Computed values

PBE+D3(BJ) gives hexagonal In2SeS (space group P-6m2) a mass density of 5.089 g cm⁻³, an average nearest-neighbor distance of 2.595 angstrom, a unit-cell parameter a of 3.952 angstrom, a c-axis length of 16.44 angstrom and an average distance from the In site to its 4 nearest neighbors of 2.644 angstrom.

In experiments on Rh (ccp, Fm-3m), the density is 12.41 g/cm³ (293 K). DFT (PBEsol) gives hcp Rh (space group P63/mmc) (remark: doubtful) a mass density of 12.62 g cm⁻³ and an average nearest-neighbor distance of 2.663 angstrom.

rVV10 gives SbBN2 (space group P-6m2) a mass density of 5.099 g cm⁻³, an average nearest-neighbor distance of 2.000 angstrom, a unit-cell parameter a of 3.464 angstrom, a c-axis length of 5.031 angstrom and an average distance from the Sb site to its 3 nearest neighbors of 2.000 angstrom.

Measurements on GeO2 (phase not stated) find a density of 4.25 g/cm³. DFT (r2SCAN) predicts that orthorhombic germania (GeO2) (space group C2221) has a mass density of 3.578 g cm⁻³, an average nearest-neighbor distance of 1.731 angstrom, a unit-cell parameter a of 5.016 angstrom, a b-axis length of 9.029 angstrom, a c-axis length of 8.576 angstrom and an average distance from the Ge site to its 4 nearest neighbors of 1.738 angstrom.